First-principles data

Compound & Symmetry & Method & Remark & Formation energy referenced to the Imma phases of SiS and GeS [meV per atom] \\
\hline
SiGeS2 & C2 & LDA & doubtful: it includes the strain energy of another functional's geometry & 12.04 \\